compound & symmetry & case & functional & net Bader charge on Al in the ground state [e] & Al Bader charge variation ΔQ with respect to the perfect lattice [e] \\
\hline
α-Al$_2$O$_3$ & No. 167 & C$_{\mathrm{O}}$–Vac$_{\mathrm{O}}$ pair, charge +2, atom: Al with 4 O at 1.80 to 2.09 Å and 1 C at 1.96 Å, 2.0 Å from the defect & DFT (r2SCAN) & 2.44 & -0.07 \\